adsorbate-free Ru(0001), surface Ru atom (bonded to 9 Ru, and to Hf of the adsorbate; 0.1 Å below the adsorbate-free surface's top heavy atom) beside intact adsorbed Hf(OiPr)4, θ = 0.63 nm⁻²
functional: RPBE ΔSCF on r²SCAN+rVV10 geometries
remark: its lab check passed, but had no case like this
Ru 3d5/2 core-level binding energy relative to E_F (calibrated against one experimental peak): 279.49 eV
binding energy offset of the ruthenium 3d5/2 photoemission peak from the substrate's own peak: -0.50 eV